Calculated properties

Hf2TiSe6 [C2/m], +1% uniaxial strain along [010]
functional: HSE06+D3
longest center-to-vertex distance in the Se coordination polyhedron: 2.668 angstrom
strain averaged over the two transverse directions: -0.176 %

Bi4Se7S [Cm], -2.4% uniaxial strain along [010]
functional: r2SCAN+D3(BJ)
longest center-to-vertex distance in the Se coordination polyhedron: 2.939 angstrom
strain averaged over the two transverse directions: 0.592 %

NbMoWReSe8 [Pmm2], -0.75% biaxial strain in the (010) plane
functional: r2SCAN+D3(BJ)
longest center-to-vertex distance in the Se coordination polyhedron: 2.564 angstrom
lattice strain perpendicular to the (010) planes: 0.190 %

Pb6SSeTe4 [Cm], -2% biaxial strain in the (100) plane
functional: HSE06 hybrid DFT
longest center-to-vertex distance in the Se coordination polyhedron: 3.325 angstrom
lattice strain perpendicular to the (100) planes: 0.829 %

Ta4SeS11 [Pm], -1% biaxial strain in the (010) plane
functional: r2SCAN+D3(BJ)
longest center-to-vertex distance in the Se coordination polyhedron: 2.625 angstrom
lattice strain perpendicular to the (010) planes: 0.269 %

MgZnSSe [P2/m], at 3 GPa
functional: r2SCAN meta-GGA
longest center-to-vertex distance in the Se coordination polyhedron: 2.659 angstrom
dilatation ΔV/V: -3.446 %

Mg4SSe3 [Amm2], +2.4% biaxial strain in the (001) plane
functional: HSE06 hybrid DFT
longest center-to-vertex distance in the Se coordination polyhedron: 2.592 angstrom
lattice strain perpendicular to the (001) planes: -3.463 %

Ti2PtSe6 [C2/m], at 6 GPa
functional: r2SCAN+D3(BJ)
longest center-to-vertex distance in the Se coordination polyhedron: 2.526 angstrom
dilatation ΔV/V: -11.37 %

Zr3SnSe6Te2 [P1], at 1 GPa
functional: r2SCAN+D3(BJ)
longest center-to-vertex distance in the Se coordination polyhedron: 2.848 angstrom
dilatation ΔV/V: -3.391 %

Sb4SeTe5 [Imm2], at 4.5 GPa
functional: r2SCAN meta-GGA
longest center-to-vertex distance in the Se coordination polyhedron: 3.049 angstrom
dilatation ΔV/V: -7.821 %

BiSbTe2Se2 [Cm], at 0.5 GPa
functional: DFT (PBEsol)
remark: doubtful: the cell's symmetry or starting geometry may have kept it from a lower structure
longest center-to-vertex distance in the Se coordination polyhedron: 2.949 angstrom
dilatation ΔV/V: -2.728 %

C4H9NO2Se [P-1], +1% uniaxial strain along [010]
functional: r2SCAN+D3(BJ)
longest center-to-vertex distance in the Se coordination polyhedron: 1.468 angstrom
strain averaged over the two transverse directions: -0.246 %